a-In–Ga–Zn–O with cation ratio In:Ga:Zn = 10:1:1, In atom (bonded to 6 O at 2.09 to 2.27 Å), defect-free, quenched sample 3 by r2SCAN with semicore states (remark: such values missed their lab check, which had only other elements; a learned potential made the glass) => C_Q (e²qQ/h) of ¹¹⁵In 243 MHz